[r²SCAN+rVV10] Sc4Sb3Se (space group #65): volumetric mass density = 5.42 g/cm3, decomposition energy (negative if stable) = 13 meV/atom, E_coh = 4.80 eV atom⁻¹, density of states at the Fermi level = 0.28 per eV per atom